EAM (force field) run on WMo6 (I4/mmm) finished: minimum optical phonon frequency ω_min at the Γ point (imaginary modes negative) = 87.17 cm^-1
TASK run on FeSe4 (C2/m, no. 12), on the lattice of RuSe4 (remark: doubtful: the average over energy may be far from the value at the Fermi level itself, and can even change the other way) finished: mean density of states in a window of roughly ±0.2 eV centred on EF = 0.206 states/eV per atom
PBEsol+SOC run on Eu2NiCuAs2 (P-6m2, no. 187) finished: mean density of states in a window of roughly ±0.2 eV centred on EF = 2.141 states/eV per atom, maximum site-projected spin moment = 6.417 μB, magnitude of the largest atomic orbital magnetic moment = 0.514 μB
vdW-DF2 run on Zr2NiSi (P-1) finished: mean density of states in a window of roughly ±0.4 eV centred on EF = 0.902 states/eV per atom